Simulation summary

* Ca3NiMnO6 in R-3c, no. 167, -3.6% biaxial strain in the (11-20) plane: LAK (remark: not the ground state) net spin moment 0.45 Bohr magnetons per atom